Computed values

We ran r2SCAN meta-GGA on a crystalline Sr/a-HfO2 stack (remark: a learned potential made the glass) and found that its metal work function after separation from the dielectric is 2.708 eV and its unrelaxed interfacial separation energy per unit area is 2.541 J/m^2.
When crystalline Mo3VC4 on amorphous ZrO2 with 4.5 O/nm² between them is calculated with r2SCAN meta-GGA (remark: a learned potential made the glass), the metal work function after separation from the dielectric is 5.455 eV.
When a crystalline PdW/a-ZrO2 stack, with 2 O/nm² at the interface is calculated with r2SCAN meta-GGA (remark: a learned potential made the glass), the metal work function after separation from the dielectric is 5.266 eV and the unrelaxed interfacial separation energy per unit area is 2.796 J/m^2.
We ran r2SCAN meta-GGA on largely disordered CdIr on amorphous Al2O3 with 4.5 O/nm² between them (remark: a learned potential made the glass) and found that its metal work function after separation from the dielectric is 4.758 eV.
We ran r2SCAN meta-GGA on a NbW/a-ZrO2 stack (remark: a learned potential made the glass) and found that its metal work function after separation from the dielectric is 3.928 eV and its unrelaxed interfacial separation energy per unit area is 3.175 J/m^2.
We ran r2SCAN meta-GGA on a crystalline Rh3Pt/a-HfO2 stack, with 4.5 O/nm² at the interface (remark: a learned potential made the glass) and found that its metal work function after separation from the dielectric is 6.127 eV and its unrelaxed interfacial separation energy per unit area is 1.787 J/m^2.
We ran r2SCAN meta-GGA on a Ga3Pt/a-Al2O3 stack (remark: a learned potential made the glass) and found that its metal work function after separation from the dielectric is 4.271 eV and its unrelaxed interfacial separation energy per unit area is 0.696 J/m^2.
When an AlSi3/a-HfO2 stack is calculated with r2SCAN meta-GGA (remark: a learned potential made the glass), the metal work function after separation from the dielectric is 4.374 eV and the unrelaxed interfacial separation energy per unit area is 2.402 J/m^2.
When a crystalline Mo3HfN4/a-Al2O3 stack, with 4.5 O/nm² at the interface is calculated with r2SCAN meta-GGA (remark: a learned potential made the glass), the metal work function after separation from the dielectric is 5.682 eV.
When a Rh/a-Al2O3 stack is calculated with r2SCAN meta-GGA (remark: a learned potential made the glass), the metal work function after separation from the dielectric is 4.775 eV and the unrelaxed interfacial separation energy per unit area is 1.414 J/m^2.
When Y3Ru on amorphous ZrO2 is calculated with r2SCAN meta-GGA (remark: a learned potential made the glass), the metal work function after separation from the dielectric is 3.036 eV.
When crystalline Hf3ScN4 on amorphous Al2O3 with 7 O/nm² between them is calculated with r2SCAN meta-GGA (remark: a learned potential made the glass), the metal work function after separation from the dielectric is 4.909 eV.
We ran r2SCAN meta-GGA on a crystalline Hf3TaC4/a-HfO2 stack, with 2 O/nm² at the interface (remark: a learned potential made the glass) and found that its metal work function after separation from the dielectric is 5.431 eV and its unrelaxed interfacial separation energy per unit area is 3.752 J/m^2.
When a crystalline Hf3TiN4/a-ZrO2 stack, with 2 O/nm² at the interface is calculated with r2SCAN meta-GGA (remark: a learned potential made the glass), the metal work function after separation from the dielectric is 4.821 eV and the unrelaxed interfacial separation energy per unit area is 4.821 J/m^2.
We ran r2SCAN meta-GGA on a crystalline TiC/a-Al2O3 stack, with 2 O/nm² at the interface (remark: a learned potential made the glass) and found that its metal work function after separation from the dielectric is 4.613 eV and its unrelaxed interfacial separation energy per unit area is 3.289 J/m^2.
We ran r2SCAN meta-GGA on a crystalline ScVN2/a-HfO2 stack, with 7 O/nm² at the interface (remark: a learned potential made the glass) and found that its metal work function after separation from the dielectric is 4.829 eV.
We ran r2SCAN meta-GGA on a largely disordered HfNi/a-ZrO2 stack, with 2 O/nm² at the interface (remark: a learned potential made the glass) and found that its metal work function after separation from the dielectric is 3.730 eV and its unrelaxed interfacial separation energy per unit area is 4.550 J/m^2.
When a largely disordered IrLa/a-Al2O3 stack, with 2 O/nm² at the interface is calculated with r2SCAN meta-GGA (remark: a learned potential made the glass), the metal work function after separation from the dielectric is 2.818 eV and the unrelaxed interfacial separation energy per unit area is 3.181 J/m^2.
We ran r2SCAN meta-GGA on a largely disordered Zr3V/a-HfO2 stack, with 4.5 O/nm² at the interface (remark: a learned potential made the glass) and found that its metal work function after separation from the dielectric is 3.612 eV.
When crystalline W3Zn on amorphous HfSiO4 with 2 O/nm² between them is calculated with r2SCAN meta-GGA (remark: a learned potential made the glass), the metal work function after separation from the dielectric is 4.688 eV and the unrelaxed interfacial separation energy per unit area is 1.729 J/m^2.
When a Ti3Nb/a-HfSiO4 stack is calculated with r2SCAN meta-GGA (remark: a learned potential made the glass), the metal work function after separation from the dielectric is 3.544 eV and the unrelaxed interfacial separation energy per unit area is 3.098 J/m^2.
When a CaLu/a-HfO2 stack is calculated with r2SCAN meta-GGA (remark: a learned potential made the glass), the metal work function after separation from the dielectric is 2.941 eV and the unrelaxed interfacial separation energy per unit area is 3.466 J/m^2.
We ran r2SCAN meta-GGA on a LaTi/a-HfSiO4 stack (remark: a learned potential made the glass) and found that its metal work function after separation from the dielectric is 2.675 eV and its unrelaxed interfacial separation energy per unit area is 2.864 J/m^2.
When a crystalline MoTiN2/a-HfSiO4 stack, with 7 O/nm² at the interface is calculated with r2SCAN meta-GGA (remark: a learned potential made the glass), the metal work function after separation from the dielectric is 5.948 eV.